Computed values

an independent-particle absorption spectrum (r2SCAN, shifted to G0W0's gap) predicts that orthorhombic RbNa2BO3 (No. 59) (gap: G0W0, wavelength: 589, thickness: 500) has a calculated height of the onset of absorption above the band gap of 0.99 eV, a refractive index at 589 nm of 1.53 and a birefringence at 589 nm of 0.034.